First-principles data

4H-silicon carbide, point defect Y_{C}, on the 2a site with 4 Si neighbours at a mean 1.89 Å; DD-RSH-CAM; distance from the Y atom to its nearest neighbour, C (charge +5) 2.47 Å; displacement of the Y atom from the lattice site (charge +5) 1.03 Å; distance from the Y atom to its nearest neighbour, C (charge +4) 2.46 Å; displacement of the Y atom from the lattice site (charge +4) 1.02 Å; distance from the Y atom to its nearest neighbour, Si (charge +3) 2.36 Å; displacement of the Y atom from the lattice site (charge +3) 1.01 Å
α-quartz SiO2 (P3221), Nb on Si's site, in its lowest form at each charge; DD-r²SCAN (remark: not checked against measurements); transition level above valence band (+1/0) 6.15 eV; pressure coefficient of the transition level's height above the valence band (+1/0) 28 meV/GPa; pressure coefficient of the transition level's depth below the conduction band (+1/0) 101 meV/GPa
MoF2 adsorbed on Mo(110) already carrying 8.0 N adatoms per square nanometre, 1.12 nm² cell; optB88-vdW//rev-vdW-DF2 (remark: the same calculation in rev-vdW-DF2 missed its lab check on clean surfaces; the surface itself rearranges); formation energy (against Mo(s), HF(g) and H2(g)) -2.18 eV; change in adsorption energy from the clean surface (positive if weaker) 0.00 eV
a-InGaZnO4 at a low density of 4.75 g/cm³, Ga atom (bonded to 4 O at 1.78 to 1.97 Å), defect-free, quenched sample 1; LAK on r²SCAN geometries (remark: such values missed their lab check; a learned potential made the glass); quadrupole coupling C_Q of ⁷¹Ga 27.3 MHz